First-principles data

formula & symmetry & method & remark & formation energy [eV per atom] & measured \\
\hline
hexagonal Ca$_{2}$H$_{3}$NO$_{6}$ & P$\bar{6}$2m & SevenNet-0 (machine-learned potential) & - & -1.6 & - \\
monoclinic Y$_{2}$Sc$_{3}$N$_{5}$ (yttrium scandium nitride) & C2/m & WC & doubtful: it includes the strain energy of another functional's geometry & -2.0 & - \\
tetragonal Hf$_{2}$TiSiO$_{8}$ & I$\bar{4}$m2 & GGA-PBEsol & - & -3.3 & - \\
tetragonal tungsten trioxide & P4/ncc & GGA-PBEsol & - & -2.2 & WO3 (P21/c): formation enthalpy = -201.4 kcal/mol \\
trigonal RuPd$_{2}$NiSi$_{2}$ (ruthenium palladium nickel silicide) & P3m1 & r²SCAN & doubtful: it includes the strain energy of another functional's geometry & -0.4 & - \\
rhombohedral TiSiC$_{2}$ & R3m & PET-OMAD-S (machine-learned potential) & - & -0.1 & - \\
orthorhombic V$_{2}$MoRu$_{3}$Si$_{3}$ (vanadium molybdenum ruthenium silicide) & Amm2 & r²SCAN & - & -0.5 & - \\
InGa2P3 & Imm2 & PET-OMat-S (machine-learned potential) & - & -0.3 & - \\